DFT results

AlH(CH3) adsorbate on the CoAl(110) slab with mixed Al–Co termination and a pre-existing adlayer of 6.6 CO units per nm², 0.91 nm² cell
functional: RPBE//rev-vdW-DF2
remark: the same calculation in rev-vdW-DF2 missed its lab check on clean surfaces
formation energy referenced to solid aluminum and CH4 gas: -0.28 eV
change in adsorption energy relative to the clean surface (positive = weaker binding): 0.84 eV

β-Si3N4(0001) slab with 6.0 NH2 and 6.0 NH surface sites per nm², reaction Al-N-H* + BCl3 → Al-N-BCl2* + HCl (next cycle's ligand exchange; following N-H* + AlMe3 → N-AlMe2* + CH4 and then N-AlMe2* + NH3 → N-AlMe(NH2)* + CH4 and then N-AlMe(NH2)* + NH3 → N-Al(NH2)2* + CH4; the grafted Al is bonded to one N and two NH2 of the surface), 1.50 nm² cell
functional: HSE06-D3(BJ)//r2SCAN+rVV10
remark: r2SCAN+rVV10 missed its lab check on barriers
activation energy Ea measured from the adsorbed state: 0.80 eV
transition-state energy relative to the separated reactants: -1.44 eV
transition-state energy relative to the adsorbed products: 0.04 eV
effective barrier with desorption included (largest climb from any state to a later one along the reaction path): 1.33 eV